Calculated properties

According to r2SCAN, Li2ZrGeSe4 (No. 10) has a mean Bader basin volume (Li) of 4.0 Å³, a mean Bader basin volume (Zr) of 13.7 Å³, a mean Bader basin volume (Ge) of 16.8 Å³ and a mean Bader basin volume (Se) of 32.7 Å³.
According to r2SCAN, Ni7Pd (No. 187) has a mean Bader basin volume (Ni) of 10.8 Å³ and a mean Bader basin volume (Pd) of 14.2 Å³.
At the r2SCAN level, Y4RhIr (No. 15) shows a mean Bader basin volume (Y) of 19.9 Å³, a mean Bader basin volume (Rh) of 30.7 Å³ and a mean Bader basin volume (Ir) of 41.0 Å³.
At the r2SCAN level, Mg5Pt10Si16 (No. 216) shows a mean Bader basin volume (Mg) of 6.1 Å³, a mean Bader basin volume (Pt) of 24.8 Å³ and a mean Bader basin volume (Si) of 13.9 Å³.
At the r2SCAN level, Ag5Zn4Ga2 (C2/m) shows a mean Bader basin volume (Ag) of 17.6 Å³, a mean Bader basin volume (Zn) of 13.8 Å³ and a mean Bader basin volume (Ga) of 16.0 Å³.
According to r2SCAN, Ca2Pd6B (Fm-3m) has a mean Bader basin volume (Ca) of 11.7 Å³, a mean Bader basin volume (Pd) of 18.9 Å³ and a mean Bader basin volume (B) of 6.5 Å³.
According to r2SCAN, Nd3FeGaSe7 (P63) has a mean Bader basin volume (Nd) of 19.8 Å³, a mean Bader basin volume (Fe) of 12.0 Å³, a mean Bader basin volume (Ga) of 13.4 Å³ and a mean Bader basin volume (Se) of 30.7 Å³.
According to r2SCAN, Ba2Rh2Cu (No. 71) has a mean Bader basin volume (Ba) of 26.0 Å³, a mean Bader basin volume (Rh) of 24.4 Å³ and a mean Bader basin volume (Cu) of 18.5 Å³.
At the r2SCAN+U+rVV10 level, NH4V(NH3)O(PO4) (No. 4) shows a mean Bader basin volume (V) of 7.8 Å³, a mean Bader basin volume (P) of 2.8 Å³, a mean Bader basin volume (O) of 15.8 Å³, a mean Bader basin volume (N) of 14.3 Å³ and a mean Bader basin volume (H) of 2.6 Å³.
According to r2SCAN, Ni5S8 (No. 216) has a mean Bader basin volume (Ni) of 9.8 Å³ and a mean Bader basin volume (S) of 19.7 Å³.
At the r2SCAN level, Ac2(CN2)S2 (No. 12) shows a mean Bader basin volume (Ac) of 24.3 Å³, a mean Bader basin volume (C) of 6.2 Å³, a mean Bader basin volume (N) of 17.0 Å³ and a mean Bader basin volume (S) of 33.6 Å³.
At the r2SCAN level, Zr10Ge6C (No. 162) shows a mean Bader basin volume (Zr) of 15.7 Å³, a mean Bader basin volume (Ge) of 24.3 Å³ and a mean Bader basin volume (C) of 14.8 Å³.